First-principles data

| compound | case | functional | C–Ga separation averaged over 3 neighbours of the defect's carbon atom (64-site supercell, single-k-point sampling) [angstrom] |
|---|---|---|---|
| cubic gallium monoarsenide | vacant arsenic site next to arsenic-site carbon (Va(As)–C(As)), defect charge 0, C1 point symmetry | HSE06 at r2SCAN's lattice | 2.029 |